When ZrVTe8 (P422) is calculated with PBEsol, the total magnetic moment per atom is 0.07 Bohr magnetons per atom.
We ran PBE on FePd2Pt (Pmmm) and found that its total magnetic moment per atom is 0.98 Bohr magnetons per atom.
We ran PBE+U on Gd4Ni3C5 (C2/m) and found that its total magnetic moment per atom is 2.41 Bohr magnetons per atom.
We ran r2SCAN on C2In2Mn3Ru3 (P-4m2) and found that its total magnetic moment per atom is 0.90 Bohr magnetons per atom.
We ran PBEsol on CoLa2O4 (I4/mmm) (-1.2% biaxial strain in the (001) plane) and found that its total magnetic moment per atom is 0.21 Bohr magnetons per atom.
We ran LDA+U on Li3Co2CuO6 (C2/m) (remark: doubtful) and found that its total magnetic moment per atom is 0.50 Bohr magnetons per atom.
We ran r2SCAN+rVV10 on Ni2PrSb2 (I4/mmm) (remark: not the ground state) and found that its total magnetic moment per atom is 0.50 Bohr magnetons per atom.
When As4GdPd6 (P-6m2) is calculated with PBE+U, the total magnetic moment per atom is 0.00 Bohr magnetons per atom.